Computed values

- cubic C1 Hf1 (Fm-3m, No. 225), Na impurity, element-rich limits at μ_i = μ_i(pure element) or where a vacancy formation energy reaches zero, other compounds neglected: RPBE on r2SCAN geometries (remark: the same calculation in r2SCAN missed its lab check; this route is in doubt) equilibrium activation energy for diffusion by the Hf vacancy mechanism, relative to its most stable site (Hf-rich limit) 9.97 eV, C-rich equilibrium activation enthalpy of diffusion via V_Hf, with its most stable site as the zero of energy 8.85 eV
- HfB2 (P6/mmm), dissolved Ti, rich limits set by the pure elements or spontaneous vacancies, ignoring other compounds: RPBE on r2SCAN geometries (remark: the same calculation in r2SCAN missed its lab check; may not be converged with the cell's size; this route is in doubt) equilibrium activation energy for diffusion by the Hf vacancy mechanism, relative to its most stable site (Hf-rich limit) 10.35 eV, B-rich equilibrium activation enthalpy of diffusion via V_Hf, with its most stable site as the zero of energy 7.42 eV
- cubic Hf1 N1 (Fm-3m, No. 225), Pd impurity, element-rich limits at μ_i = μ_i(pure element) or where a vacancy formation energy reaches zero, other compounds neglected: optB86b-vdW on r2SCAN geometries (remark: the same calculation in r2SCAN missed its lab check) equilibrium activation energy for diffusion by the Hf vacancy mechanism, relative to its most stable site (Hf-rich limit) 5.25 eV, Hf-rich equilibrium activation enthalpy of diffusion via V_N, with its most stable site as the zero of energy 3.31 eV, N-rich equilibrium activation enthalpy of diffusion via V_Hf, with its most stable site as the zero of energy 2.99 eV, equilibrium activation energy for diffusion by the N vacancy mechanism, relative to its most stable site (N-rich limit) 7.68 eV